Calculated properties

compound, space group, system, theory, lattice thermal conductivity in its best direction at 300 K by the Boltzmann equation in r2SCAN [W/(m K)], mean lattice thermal conductivity with one isotope of each element at 300 K by the Boltzmann equation in r2SCAN [W/(m K)], share of the heat-carrying phonons' scattering that is by four-phonon collisions at 300 K by the Boltzmann equation in r2SCAN [%], free path beyond which half of the heat is carried at 300 K by the Boltzmann equation in r2SCAN [nm]
tetragonal KLi2PS4, No. 121, temperature: 300, r²SCAN, 3.32, 3.00, 12, 16.2